DFT results

Formula & Space group & System & Functional & Remark & Result \\
\hline
AlPd4Sr2Zn3 & P-4m2 & - & DFT-r2SCAN & - & length of lattice vector a 4.329 Å; lattice parameter c 10.50 Å \\
HfPtSi & P2_1/m & - & DFT-HSE06 & doubtful: it includes the strain energy of another functional's geometry & enthalpy of formation -1.25 eV/atom \\
Ca2Pd2Si & Fdd2 & neutral Si vacancy, 30-atom cell & DFT-PBEsol & - & electronic density of states near the Fermi level (within about 0.4 eV) 0.397 states/eV per atom \\
P2RbS7V & C2 & - & r²SCAN+D3(BJ)-ATM & - & maximum spin magnetic moment on a single atom 1.800 Bohr magnetons \\
Hf3Ni4As4 & P1 & Si substituting for As (site 1 of 4), 1 in 12 & DFT-HSE06 & - & electronic density of states near the Fermi level (within about 0.4 eV) 0.182 states/eV per atom \\
TaZn3 & P63/mmc & (0001) surface, 11.1 Å film & DFT (LDA) & doubtful: it includes the strain energy of another functional's geometry & surface energy γ 2.33 J m-2 \\
Cd4S4SeSn & R3m & - & DFT-PBEsol & - & K_0 76 GPa \\
BaFeLaO4 & I4mm & (100) surface, 3.8 Å film & DFT-PBEsol & - & surface energy γ 0.78 J m-2 \\